Computed values

rev-vdW-DF2 run on TaS2, sheet finished: density of states within about 0.4 eV of the Fermi level = 0.459 states/eV per atom
DFT-PBEsol run on Zr2NbC2N (P-3m1), (10-10) surface, 11.2 Å film finished: mean distance to the nearest neighbour = 2.167 Å, distance between the film's outermost nuclei = 9.904 Å, shortest distance between two atoms = 2.049 Å
DFT-PBE run on InSb3Se2Te4 (Cm, monoclinic) finished: shortest distance between two atoms = 2.784 Å
DFT-PBEsol run on (110) AlSb surface (F-43m, cubic), 19.6-Å-thick slab finished: ionization potential = 4.84 eV [measured: ionisation energy = 5.22 eV (single crystal, (110) face, 2e+17 carriers per cm³, 300 K, p-type, photoemission threshold)]
DFT-PBEsol run on NiSi, (001) film, thickness ≈ 9 Å, Ir substituted for the outermost Ni finished: density of states within about 0.2 eV of the Fermi level = 0.415 states/eV per atom
PBE+D3(BJ) run on TiPtSe4 (P-3m1, trigonal), S_Se center (next to 3 Ti), 1 out of 16 finished: density of states within about 0.4 eV of the Fermi level = 0.317 states/eV per atom
PBE+D3(BJ) run on SnBi, (001) film, thickness ≈ 10 Å, Ga substituted for the outermost Sn finished: density of states within about 0.2 eV of the Fermi level = 0.484 states/eV per atom
DFT-r2SCAN run on (110) ZrSSe surface (Imma, orthorhombic), 8.0-Å-thick slab finished: computed band gap = 0.76 eV [measured: ZrSSe (P-3m1): band gap = 1.46 eV (single crystal, n-type, approximate)]